Simulation summary

yttrium ruthenium palladium silicide YRuPdSi2 [I-4m2, no. 119]
functional: DFT (r2SCAN)
absorption of a small sphere in water (400 to 700 nm): 21 μm²/μm³
absorption of a small sphere in water (700 to 1350 nm): 5.1 μm²/μm³